Within PET-OMat-S (machine-learned potential), CsKNa$_{2}$SeTe in P4mm is found to have an elastic constant C$_{44}$ of 7.89 GPa, a mixing enthalpy with respect to P4mm K$_{2}$Na$_{2}$SeTe and P4mm Cs$_{2}$Na$_{2}$SeTe of 7.384 meV per atom, a Poisson's ratio (Voigt–Reuss–Hill average) of 0.271, a longitudinal wave velocity of the polycrystalline aggregate of 2.837 km/s, a transverse elastic wave velocity in the polycrystal of 1.591 km/s and an elastic-constant Debye temperature T$_{D}$ of 160.1 K.
KRhTe$_{2}$ in P-3m1 was studied in PET-OMAD-S (machine-learned potential), where its elastic constant C$_{44}$ equals 21.19 GPa, its Poisson's ratio (Voigt–Reuss–Hill average) equals 0.285, its longitudinal wave velocity of the polycrystalline aggregate equals 3.544 km/s, its transverse elastic wave velocity in the polycrystal equals 1.944 km/s and its elastic-constant Debye temperature T$_{D}$ equals 213.6 K.